| Compound | Symmetry | System | Method | Remark | Result |
|---|---|---|---|---|---|
| zinc-blende GaAs | F-43m, #216 | P_{Ga}, charge 0, atom: As with 3 Ga at 2.42 Å, 2.2 Å from the defect | PBEsol ΔSCF on r²SCAN geometries | such values missed their lab check; metastable, as the same atoms form a lower defect; one k-point can split like atoms by about 0.3 eV | As 3d core-level binding energy shift from the defect-free crystal -0.64 eV |
| CuAu-type In0.5Ga0.5As | - | nearest-neighbor Va_{In}–H_{i} pair, In and Ga in alternate (001) planes (the real alloy is mostly random), charge -2, atom: As with 2 Ga at 2.44 to 2.45 Å and 1 In at 2.61 Å, 2.3 Å from the defect | r²SCAN ΔSCF | such values missed their lab check; one k-point can split like atoms by about 0.3 eV | As 3d core-level binding energy shift from the defect-free crystal -0.92 eV; initial-state contribution to the As 3d core-level shift relative to the perfect crystal -0.91 eV; final-state term of the As 3d CLS (referenced to the defect-free bulk) -0.01 eV |